Calculated properties

Compound  Symmetry  Theory  Remark  ΔH_f [eV/atom]
trigonal BaSrCu2Si2  P-3m1, No. 164  MACE-MPA-0 (machine-learned potential)  -  -0.30
monoclinic La5Lu3O12  Pm, No. 6  PBEsol  -  -3.38
rhombohedral InSb3SeTe5  R3m, No. 160  LDA  -  -0.20
trigonal Ga5AlPAs5  P3m1, No. 156  PET-OMat-S (machine-learned potential)  -  -0.36
monoclinic InPS2Se2  C2, No. 5  PET-OMAD-S+D3(BJ) (machine-learned potential)  -  -0.33
tetragonal Na2MgSiSe4  I-42m, No. 121  LDA+SOC  -  -0.95
Ag2CaO4  I41/a  r²SCAN  -  -1.11
trigonal MgCd5Se4Te2  P3m1, No. 156  PBEsol+D3  -  -0.55
orthorhombic In2AsSb  Pmn21, No. 31  WC  doubtful: it includes the strain energy of another functional's geometry  -0.13
delafossite CuGaO2  -  SevenNet-0 (machine-learned potential)  -  -1.36
Sn7GeAs8Se8  P2  r2SCAN+D3(BJ)  -  -0.23
hexagonal SnSTe  P-6m2, No. 187  PBEsol  doubtful: it includes the strain energy of another functional's geometry  -0.04
ZrNb3C4  I4/mmm  AM05  -  -0.69
tetragonal GdZn2Al2  I4/mmm, No. 139  PET-OMat-S (machine-learned potential)  -  -0.42
KInF2Cl2  P4/mmm  PBEsol  -  -2.06
ZrTiSi  P4/nmm  LDA  doubtful: it includes the strain energy of another functional's geometry  -0.82
tetragonal BeCd2HgTe4  I-42m, No. 121  HSE06  -  -0.47
Cs2PtS2  Immm  WC  -  -1.11
tetragonal PtAgCu  I4mm, No. 107  HSE06  -  -0.08
TiRu2In  Fm-3m  RPA@r2SCAN  -  -0.40
orthorhombic CsRbAsBr5  Imm2, No. 44  PBEsol  -  -1.28
tetragonal Pt4GaGe  P4/mmm, No. 123  PBEsol  -  -0.46
cubic Ca4TeO3  Pm-3m, No. 221  r²SCAN  -  -2.19
tetragonal Cu2YGaSe4  I-42m, No. 121  HSE06  -  -0.95
SrCa3Ge2O8  Pm  HSE06  -  -2.45
tetragonal Ta3In  P4/mmm, No. 123  PET-MAD-S 1.6 (machine-learned potential)  -  0.03
tetragonal Ta2PdAu3  P4mm, No. 99  PBEsol  -  -0.17
Ir3PtAl4  Pmmm  r²SCAN  -  -1.01
monoclinic NbTiSiGe3  C2, No. 5  PET-OMAD-S (machine-learned potential)  -  -0.52
orthorhombic Mg2LaSc3Zr2O2  Fmmm, No. 69  MACE-MPA-0 (machine-learned potential)  -  -1.17
hexagonal Sc4C2SbP  P-6m2, No. 187  r²SCAN  -  -0.99
triclinic ZnCdGe2P3As  P1, No. 1  r2SCAN+rVV10  -  -0.19